Calculated properties

single-layer CuInP2Se6 with the CuInP2S6 structure, strain: +4% biaxial, structure: nonpolar, lattice: as in the polar phase
functional: DFT (PBEsol)
remark: not checked against measurements
energy measured from the polar state: 158.51 meV per 10-atom cell